Calculated properties

When KMg3ZnAsO3 (Amm2) is calculated with SevenNet-0 (machine-learned potential) (remark: doubtful: the cell and its end members may not have kept one structure), the ΔE_mix vs. P-6m2 KZn₄AsO₃ and P-6m2 KMg₄AsO₃ is -19.38 meV per atom.
We ran SevenNet-0 (machine-learned potential) on KMgZn3AsO3 (Amm2) (remark: doubtful: the cell and its end members may not have kept one structure) and found that its ΔE_mix vs. P-6m2 KZn₄AsO₃ and P-6m2 KMg₄AsO₃ is 12.95 meV per atom.